Calculated properties

## YbCa3Sb3 in Cc
r²SCAN+rVV10 results
formation energy: -1.23 eV per atom

## Co2PtSb6 in P-31m
r2SCAN results
formation energy: -0.17 eV per atom